Simulation summary

Q: What does SevenNet-l3i5 (machine-learned potential) give for MnSb<sub>4</sub>Se<sub>8</sub> [R-3m, rhombohedral] (under biaxial strain of +2.4% in the (0001) plane)?
A: The energy relative to the unstrained cell is 5.882 meV/atom and the mean in-plane stress, positive in tension is 1.429 GPa.

Task: estimate the r2SCAN result for VPO5 [P42/mbc] (+2% uniaxial strain along [001]).
Answer: lowest optical phonon at the zone centre (negative if imaginary) 31.75 cm⁻¹, mean electronic relative permittivity 3.860, long-wavelength refractive index (mean over directions) 1.965 and birefringence (extraordinary less ordinary index) 0.183

Task: estimate the r2SCAN+D3(BJ) result for Nb3VS10 [Pm].
Answer: computed smallest direct gap 0.407 eV

Q: What does PBEsol+DMFT give for NbO<sub>4</sub>Ru [Cmmm, orthorhombic] (at the lattice parameters of NbGeO<sub>4</sub>)?
A: The largest lasting moment of a d shell in the paramagnet is 0.674 μB, the largest instantaneous moment of a d shell is 1.406 μB and the mass enhancement of the quasiparticles is 2.126.